Task: estimate the DFT-HSE06 result for LuWB4 (Pbam).
Answer: mean atomic volume 10.2 A^3/atom

Q: What does DFT-HSE06 give for LiMg2GeO3N (Pmn21)?
A: The mean atomic volume is 11.7 A^3/atom.